First-principles data

When trigonal WMoSe2S2 in P3m1, trigonal is calculated with r2SCAN+rVV10, the magnetization M is 0.0 μB per atom.

When tetragonal SrAu2S2 in I4_1/amd, tetragonal is calculated with r2SCAN+rVV10, the D_calc is 7.64 g/cc, the formation energy with respect to competing phases is 6 meV atom⁻¹ and the atomization energy per atom is 4.17 eV atom⁻¹.